Computed values

r²SCAN+rVV10 run on vacuum-separated Hf0.5Zr0.5O2 (100) slab containing 12 cation planes and constructed from the tetragonal structure (space group P42/nmc), indices in the a, b, c = 3.6, 3.6, 5.2 Å setting, Hf/Zr alternating plane by plane, adsorbate-free (remark: not checked against measurements; it may have no barrier to the lower form; only metastable) finished: mean cation–anion bond length in cation layer 7 (numbered from the higher-vacuum-level side) = 2.149 Å, mean cation–anion bond length in cation layer 8 (numbered from the higher-vacuum-level side) = 2.129 Å, mean cation–anion bond length in cation layer 9 (numbered from the higher-vacuum-level side) = 2.142 Å, mean cation–anion bond length in cation layer 10 (numbered from the higher-vacuum-level side) = 2.110 Å, mean cation–anion bond length in cation layer 11 (numbered from the higher-vacuum-level side) = 2.138 Å, mean cation–anion bond length in cation layer 12 (numbered from the higher-vacuum-level side) = 2.108 Å
r²SCAN+rVV10 run on freestanding ZrO2 membrane with (101) faces and 8 cation layers, derived from the polar oIII polymorph (Pca2_1), polar axis ∥ c, 3 O_ads (peroxide)/37 Å² on each face (remark: not checked against measurements) finished: bond length averaged over cation layer 7 counting inward from the face toward which the polarization points = 2.127 Å, bond length averaged over cation layer 8 counting inward from the face toward which the polarization points = 2.158 Å
r²SCAN+rVV10 run on freestanding HfO2 membrane with (011) faces and 8 cation layers, derived from the polar oIII polymorph (Pca2_1), polar axis along c, 1 O per surface replaced by 2 Cl each, per 37 Å² cell (remark: not checked against measurements; it may have no barrier to the lower form; only metastable) finished: bond length averaged over cation layer 7 counting inward from the face toward which the polarization points = 2.156 Å, bond length averaged over cation layer 8 counting inward from the face toward which the polarization points = 2.155 Å